First-principles data

Formula & Symmetry & Case & Functional & Remark & Result \\
\hline
rupture of the Si–F bond in SiH3-F by hydrolysis in aqueous medium with HF as promoter & - & microsolvated by 3 extra waters, 1 mol/L etchant, associative route & ωB97M-V/C-PCM//B3LYP-D4 & this method missed its lab check; the change with temperature is unreliable & log10 of the Eyring rate constant per bond (s⁻¹) at 80 °C and 1 M etchant 1.5 \\
hydroxylated (101) surface of α-cristobalite SiO2 with 4.9 single silanol groups nm⁻² & - & etch step (*NH)(*O)2SiF + H(g) → (*O)2SiHF + *NH• (H• breaking the Si-N back bond, from the Si side; NH in place of one of the site's O neighbours), A = 1.63 nm² per surface cell & ωB97M-V//r2SCAN+rVV10 & not checked against measurements & adsorption energy of the unreacted molecule (negative = exothermic) 0.02 eV \\
gaseous SnMe3(NHMe) & - & name: trimethyl(methylamido)tin & ωB97M-V without VV10//ωB97X-D3(BJ) & not checked against measurements & mean electronic polarisability at zero frequency 14.9 Å³ \\
isolated neutral Na–La atom pair & - & positive sign corresponds to δ+ on La, lowest electronic state obtained & scalar-relativistic r2SCAN & - & μ at 1.1 Å separation 3.70 D; μ at 1.2 Å separation 3.02 D; μ at 1.3 Å separation 2.77 D; μ at 1.4 Å separation 2.69 D; μ at 1.5 Å separation 1.67 D; μ at 1.6 Å separation 1.50 D \\
intermediate in the aqueous oxidation of the Ge-Si bond of Ge(SiH3)(OH)2-SiH3 (a cluster model of SiGe) by H2O2 with HCl & - & 3 further explicit waters, etchant at 1 mol/L, its parts already together, multistep oxidation; at this point: with the bond broken and nothing in its place & B3LYP-D4/C-PCM & - & germanium–silicon separation along the bond to the leaving group 4.535 Å \\
Si3N4 (amorphous, surface NH2: 4.3 nm⁻², surface NH: 4.3 nm⁻²) & - & etch step (*N)SiF3 + HCl(g) → *NH + SiClF3(g) (HCl breaking the last Si-N back bond; once the site has reacted with 2 HF), Si site with initial Si-F bond lengths of 1.58, 1.58 and 1.58 Å and Si-N of 1.67 Å, cleavage of the 1.67 Å bond, 1.16 nm² surface cell & HSE06-D3(BJ)//r2SCAN+rVV10 & one patch of a glass that a learned potential made; one site of one small amorphous model; the surface is metastable, as it has a lower form & calculated band gap of the thin slab before the reaction step, including surface states 4.66 eV; highest occupied orbital energy of the initial slab on the absolute vacuum scale -5.77 eV; position of the slab's lowest empty level prior to reaction, with the vacuum level set to zero -1.10 eV \\
CH3 adsorbed on the Ru (10-11) facet & - & - & rev-vdW-DF2 & this method missed its lab check & adsorption energy (negative values indicate binding) -2.65 eV; formation energy w.r.t. CH4(g) + H2(g) -0.19 eV \\
single Ru adatom on uncoated IrO2(110) & - & unreacted adsorbed state & RPBE & the same calculation in r2SCAN+rVV10 missed its lab check; may include a change of the surface itself; the thin slab distorts & Eb = E_slab + E_atom − E_slab+atom 3.40 eV \\
hexagonal GaN & - & ruthenium interstitial, spin state with total moment 1 μB for defect charge +1 and 0 μB for defect charge 0, metastable form of the defect at charge +1 & r2SCAN + one-dimensional multiphonon theory with HSE06 coupling & one charge is never the lowest (negative U); the spin is unsure; other routes probably dominate; such values missed their lab check badly, and real capture can be far faster & direct multiphonon electron capture cross-section at 300 K, charge state +1 7.9e-15 cm²; direct multiphonon hole capture cross-section at 300 K, charge state 0 6.1e-23 cm² \\
layered hexagonal (held flat) GaN with Gd on 16.7% of the cation sites & - & clamped to the wurtzite phase's (0001) plane at 0% biaxial strain, one quasi-random Ga40Gd8N48 cell & r2SCAN+rVV10 & - & effective coordination number (ECN) of Ga 3.2; mean bond distance of Ga to its bonded neighbours 1.870 Å; effective coordination number (ECN) of Gd 4.1; mean bond distance of Gd to its bonded neighbours 2.222 Å; effective coordination number (ECN) of N 2.8; mean bond distance of N to its bonded neighbours 1.883 Å \\
isolated neutral Ru–Pb atom pair & - & state: lowest found, energy reference: free atoms & scalar-relativistic CCSD(T) & not checked against measurements; lacks spin-orbit coupling, which matters here & interaction energy at a separation of 2.4 Å -2.207 eV \\
clean TiN(100) & - & surface Ti atom (bonded to 5 N, and to C of the adsorbate; level with the adsorbate-free surface's top heavy atom) beside intact adsorbed 1,3-dimethylimidazol-2-ylidene, 0.86 nm⁻² coverage & r2SCAN on r2SCAN+rVV10 geometries & - & ground-state q_Bader(Ti) 1.87 e \\
Ni2SnTi & #225 & r2SCAN-optimized geometry & LAK + Boltzmann transport with a constant mean free path & not checked against measurements; the lattice has imaginary phonons at 295 K in one or more functionals & transverse Lorentz-force magnetoresistance Δρ/ρ (mean over three axes, B × MFP = 100 T nm) 0.57 %; transverse Lorentz-force magnetoresistance Δρ/ρ (mean over three axes, B × MFP = 1000 T nm) 36 %; orbital magnetoresistance with field parallel to current (average of three axes, B times mean free path = 100 T nm) 0.16 %; orbital magnetoresistance with field parallel to current (average of three axes, B times mean free path = 1000 T nm) 2.6 % \\
Al2O3 on (0001)-oriented Al0.25Ga0.75N & - & Al atom (bonded to 4 O at 1.81 to 1.95 Å and 1 N at 1.95 Å; 1.0 Å into the amorphous Al2O3 from the interface at the N face (000-1) of Al0.25Ga0.75N) in a stack & HSE06 hybrid DFT & one small model of the interface; the glass has partly ordered & ground-state IAO charge of Al 1.26 e \\
gas-phase dissociative ionization e⁻ + NiMe → Ni + CH3⁺ + 2 e⁻ & - & - & CCSD(T)//ωB97X-D3(BJ) & not checked against measurements & 0 K thermochemical limit for the reaction 12.41 eV \\
In-Ga-Zn oxide (amorphous, 1:1:2 metal atomic ratio) & - & O atom (bonded to 1 In and 2 Ga at 1.87 to 2.09 Å), pristine structure from quench run 3 & r2SCAN meta-GGA & such values missed their lab check; a learned potential made the glass & ¹⁷O quadrupole coupling C_Q (eQV_zz/h) 3.75 MHz; EFG tensor asymmetry 0.20 \\
a single Ir adatom on Ir(111) with Sn in a quarter of its top layer & - & - & RPBE & not checked against measurements; the added element's arrangement is assumed & activation energy for adatom hopping along the easiest direction 0.531 eV; adatom–surface atom exchange barrier, Eex 0.572 eV \\
the gas-phase dissociative ionization e⁻ + InCl(OtBu) → In(OtBu)⁺ + Cl + 2 e⁻ & - & - & r2SCAN-D4//ωB97X-D3(BJ) & not checked against measurements & 0 K thermochemical limit for the reaction 10.33 eV \\
gas-phase dissociation GeMe2(tBu)⁺ → GeMe(tBu)⁺ + CH3 & - & - & ωB97M-V//ωB97X-D3(BJ) & not checked against measurements & ΔE of dissociation at 0 K 3.40 eV \\
anatase TiO2 with 1 Gd for Ti and 1 Ta for Ti in 8 formula units & - & lowest arrangement found, stress-free & HSE06 on r2SCAN+rVV10 geometries & the same calculation in r2SCAN+rVV10 missed its lab check; these methods wrongly put other TiO2 phases below rutile & relative energy (rutile = 0) -115.8 meV per formula unit \\
C & #227 & cleavage through a sheet of interstitial H in the (111) plane, hydrogen sheet concentration 18.24/nm², equivalent to 1 in each primitive planar cell, neutral supercell, split at an interlayer distance of 1.54 Å & r2SCAN meta-GGA & the electronic state may change as the cut opens; the guests by themselves already part the crystal & rigid separation energy in the large-separation limit 0.160 J/m2 \\
first transition state in the aqueous cleavage of the Si-C bond of Si(OH)3-CH2OH (a cluster model of a low-k film, as made or after a plasma) by water & - & 3 further explicit waters, in pure water, associative path; at this point: Si-O forms and 2 H transfers & ωB97M-V/SMD//B3LYP-D4 & - & Si–C(leaving group) Wiberg bond index 0.71; net atomic charge of the silicon centre from intrinsic atomic orbitals 1.76 e; IAO charge on the leaving C -0.48 e; Wiberg bond order of the Si–O bond being formed 0.50 \\
Ta(NtBu)(NEtMe)3 adsorbed on bare Cu(111) & - & molecular adsorbate, areal density 0.67 nm⁻² & vdW-DF2 & - & length of the shortest adsorbate-to-surface Ta-Cu bond 3.12 Å \\
reaction Rh(acac)(CO)2* → Rh(CH3C(O)CHC(CH2)O)(CO)2* + H* on Rh(211) & - & acac: acetylacetonate & r2SCAN+rVV10//rev-vdW-DF2 & this method puts whole depositions too far uphill; the slab's lower magnetic state isn't used & reaction energy at infinite separation of the adsorbed species -0.40 eV \\
In-Ga-Zn oxide (amorphous, 4:1:1 metal atomic ratio) & - & In atom (neighbours O at 2.07, 2.08, 2.10, 2.18, 2.29 and 2.54 Å; nearest metal Zn at 3.06 Å; 4.94 Å from the defect) at an O vacancy (charge +1; the missing O was bonded to 1 In, 1 Ga and 2 Zn; nearest metals Ga at 1.8 Å, In at 2.3 Å, Zn at 2.3 Å, Zn at 2.5 Å and Zn at 3.4 Å) & HSE06 on r2SCAN geometries & a learned potential made the glass; it may ionize in a larger cell; this form is never the stable one in HSE06 & spin-up minus spin-down s-electron count in the atomic PAW sphere 0.006 electrons; p-electron spin moment of the atom within its PAW sphere 0.004 electrons; d component of the site-projected spin magnetisation (PAW sphere) 0.001 electrons \\
In-Ga-Zn oxide (amorphous, 1:4:1 metal atomic ratio) & - & Ga atom (bonded to 4 O; to 5 O without the defect; 3.50 Å from the defect) at interstitial H (charge -1; as H on metal; nearest metals Zn at 1.6 Å, Ga at 1.8 Å, Ga at 2.7 Å, Ga at 3.4 Å and Ga at 3.4 Å) & HSE06 on r2SCAN geometries & such values missed their lab check; a learned potential made the glass; usually not the lowest form at this charge & NQCC C_Q for Ga-71 -15.5 MHz \\
Al3Sc(111) slab with Al/Sc termination carrying adsorbed Al(CH3CH(CH2)CH3)I2 & - & - & detailed balance with unit sticking on optB88-vdW//rev-vdW-DF2 & the same calculation in rev-vdW-DF2 missed its lab check on binding energies; some starts fell apart, so it may be short-lived & log10 of the desorption rate constant in s⁻¹ at 200 °C -7.8; log10 of the desorption rate constant in s⁻¹ at 300 °C -3.3; log10 of the desorption rate constant in s⁻¹ at 400 °C -0.2 \\
elementary step *Si3H8 → *SiH3SiH2SiH2 + *H on tetragonal-phase MoSi2(110) with mixed Mo/Si termination & - & - & harmonic transition-state theory on RPBE//rev-vdW-DF2 & it probably has a faster way to split & log10 γ at 300 °C, γ = reaction probability per gas-surface collision 0.0 \\
a-GaZnO (Ga:Zn = 5:1) & - & Ga atom (neighbours O at 1.88, 1.92, 2.00, 2.01 and 2.02 Å; nearest metal Ga at 2.85 Å; 4.24 Å from the defect) at an O vacancy (charge +1; the missing O was bonded to 3 Ga; nearest metals Ga at 1.6 Å, Ga at 2.7 Å, Ga at 2.8 Å, Ga at 3.1 Å and Ga at 3.4 Å) & r2SCAN meta-GGA & not checked against measurements; a learned potential made the glass; this method's Ga and In couplings were 30 to 70% too small in two measured radicals; the isotropic part lacks core polarization; this form is never the stable one in HSE06 & isotropic hyperfine parameter for ⁶⁹Ga 86.0 MHz; ⁶⁹Ga hyperfine tensor eigenvalue closest to zero 83.4 MHz; intermediate-magnitude principal value of the ⁶⁹Ga hyperfine tensor 83.5 MHz; principal ⁶⁹Ga HFCC (largest in magnitude) 91.1 MHz \\
Ni2Si(1 0 1) surface & #62 & outer planes as cut: Si/Ni/Ni/Si at depths of 0.0/0.3/1.1/1.4 Å, axes: 5.0 × 3.7 × 7.0 Å & optB88-vdW//rev-vdW-DF2 & not checked against measurements & surface energy γ (at mid-range chemical potentials) 2.27 J/m2 \\
In-Ga-Zn oxide (amorphous, 1:3:2 metal atomic ratio) & - & Zn atom (bonded to 5 O; 3.94 Å from the defect) at interstitial H (charge +1; as a hydroxyl; nearest metals Ga at 2.5 Å, Ga at 2.6 Å, In at 2.9 Å, In at 3.3 Å and Zn at 3.5 Å) & r2SCAN meta-GGA & such values missed their lab check; a learned potential made the glass & ⁶⁷Zn quadrupole coupling C_Q (eQV_zz/h) 15.1 MHz; EFG tensor asymmetry 0.25 \\
organosilicate glass (SiCOH) with one methyl group to each Si (modelled as Si22C22O33H66) & - & reaction Si-CH3 + HCl → Si-Cl + CH4 of one molecule with one Si-CH3 bond, at one 1.84 Å bond picked as typical, with the attacked Si bonded to 3 O and 1 C, and the leaving C to 3 H and 1 Si at angles of 111°, 111° and 111° to the bond, with the molecule beside it, before it reacts & r2SCAN+rVV10 & the glass is a bond-switching model & internuclear distance r between the attacked silicon and the leaving carbon 1.84 Å; internuclear distance r between the attacked silicon and the chlorine of the attacking molecule 4.18 Å; distance of the transferred hydrogen atom from the molecule's chlorine atom 1.31 Å; distance between the leaving-group carbon and the transferring hydrogen 3.42 Å \\